First-principles data

The reaction O-SiH2(NHtBu)* + NH2 → O-SiH(NHtBu)* + NH3 (hydrogen abstraction by a radical; following O-H* + SiH2(NHtBu)2 → O-SiH2(NHtBu)* + tBuNH2; the grafted Si is bonded to one O of the surface) on low-cristobalite SiO2(101) carrying 4.9 single (Q³) SiOH groups per 100 Å² (1.63 nm² surface cell) was studied in transition-state theory on r2SCAN+rVV10 (remark: not checked against measurements; depends by tenths of an eV on whether the radical is hydrogen-bonded; depends on whether the radical takes a hydrogen bond), where its log10 of the rate of crossing the barrier in s⁻¹ (from the gas at 1 Torr, per free site, 100 °C) equals 4.2, its log10 of the rate of crossing the barrier in s⁻¹ (from the gas at 1 Torr, per free site, 200 °C) equals 4.1, its log10 of the rate of crossing the barrier in s⁻¹ (from the gas at 1 Torr, per free site, 300 °C) equals 4.1, its log10 of the rate of crossing the barrier in s⁻¹ (from the gas at 1 Torr, per free site, 400 °C) equals 4.1, its log10 of the rate constant of crossing the barrier in s⁻¹ (from the adsorbed state, 100 °C) equals 8.1 and its log10 of the rate constant of crossing the barrier in s⁻¹ (from the adsorbed state, 200 °C) equals 9.2.